First-principles data

r²SCAN molecular dynamics run on originally bare β-Si3N4(10-10) where 2 N were replaced by 3 O at 3.0 per nm², recoil ejection of SiO from the surface, 20.83 eV outward normal kick, whole SiO moiety with shared ligands, anchored by 1 Si-N, 2 Si-O and 1 O-Si bonds, Si 1.04 Å below the highest atom, 1.32 nm² cell, 0 K, 1 trajectory finished: perpendicular kinetic energy E_⊥ of SiO at 83.52 fs = 1.07 eV, perpendicular kinetic energy E_⊥ of SiO at 108.26 fs = 0.70 eV